Computed values

Within r2SCAN, PtCuZn3 [C2/c] is found to have a theoretical energy band gap of 0.00 eV.

A phosphorus-on-carbon substitution (site 1 of 8) in monoclinic NbZr$_{3}$Si$_{4}$C$_{8}$ [#6] (1 of 16 replaced) was studied in r2SCAN, where its lattice parameter a equals 5.738 Å, its lattice parameter b equals 3.281 Å, its cell parameter along the c axis equals 11.20 Å, its avg. dopant–NN distance (4 neighbors) equals 2.305 Å and its volumetric strain based on volume per atom equals 3.321 %.